Sn4PtS8Se2 (P3m1) by r2SCAN+rVV10 (remark: doubtful: it includes the strain energy of another functional's geometry) => heat of formation -0.55 eV atom⁻¹